DFT results

CoPtAs [F-43m]
functional: HSEsol
net magnetic moment μ: 0.49 Bohr magnetons per atom

C$_{20}$H$_{12}$N$_4$NiS$_8$ [P-1], under 4 GPa
functional: r²SCAN+D3(BJ)
net magnetic moment μ: 0.02 Bohr magnetons per atom

Gd$_2$Pt$_5$Si$_2$ [P4/mmm]
functional: r2SCAN meta-GGA
net magnetic moment μ: 1.58 Bohr magnetons per atom

MgVO$_3$ [Cmcm], (010) plane strained biaxially by -1%
functional: OFR2
net magnetic moment μ: 0.20 Bohr magnetons per atom

Mn$_3$Pt [Pm-3n]
functional: HSE06 hybrid DFT
remark: not the ground state
net magnetic moment μ: 3.33 Bohr magnetons per atom

rhombohedral Cr$_2$Se$_3$, (0001) plane strained biaxially by -1%
functional: r2SCAN meta-GGA
net magnetic moment μ: 1.20 Bohr magnetons per atom

AmOCl [P4/nmm], +2.25% [110] uniaxial strain
functional: mBEEF
net magnetic moment μ: 2.00 Bohr magnetons per atom

ordered PbCuCrTe$_{0.5}$S$_{2.5}$ [Pm]
functional: SCAN+rVV10
net magnetic moment μ: 0.50 Bohr magnetons per atom

SrCo$_2$O$_3$ [Cmmm], +2.25% shear deformation between [001] and [010]
functional: DFT (PBEsol)
remark: doubtful
net magnetic moment μ: 0.45 Bohr magnetons per atom

FeCo [Pnma]
functional: LDA+SOC
net magnetic moment μ: 1.81 Bohr magnetons per atom
expt.: FeCo (Pm-3m): saturation moment per atom = 2.4 μB (nearly complete atomic order)

Co3RuNi4Si4 [Pm]
functional: HSE06 hybrid DFT
net magnetic moment μ: 0.42 Bohr magnetons per atom

Sc$_2$MnGeO$_6$ [R3]
functional: r2SCAN meta-GGA
net magnetic moment μ: 0.50 Bohr magnetons per atom